Simulation summary

formula, space group, case, method, remark, result
tetragonal Hf2ZrCo3, P4/mmm, -, HSE12s, doubtful, maximum atom-resolved spin moment 1.789 μB
tetragonal Ti2NbGe2, P4/mbm, -, DFT-PBEsol, without LO-TO splitting, top zone-centre optical mode 332 cm⁻¹
orthorhombic Bi2Al4O9, Pbam, "Co on the Al site (6-fold site), substituted fraction x = 1/8", evGW@r2SCAN, -, theoretical largest energy gap near the Fermi level 4.632 eV; theoretical E_gap (HOMO-LUMO) 4.632 eV
orthorhombic Ag2Cu4BiAsSe8, Amm2, -, DFT (LDA), doubtful: it includes the strain energy of another functional's geometry, mixing enthalpy with respect to I-42m AgCu2AsSe4 and I-42m AgCu2BiSe4 8.808 meV atom⁻¹
cubic SrPd4In, F-43m, "Au on the Pd site, substituted fraction x = 1/16", TM, -, density of states within about 0.4 eV of the Fermi energy 0.451 states/eV per atom
monoclinic Pt2S3Se, P21/m, "2D sheet, N = 2 layers", sX-LDA, doubtful: this k-mesh is coarse for a metal, conduction band minimum below the vacuum level 5.02 eV
hexagonal Mo3InS3, P63/m, -, DFT-PBEsol, -, average volume per atom 19.4 Å³ per atom
CdZn2S3, R3m, "(11-20) surface, 7.8 Å film", vdW-DF2, -, ionization potential (IP) 6.44 eV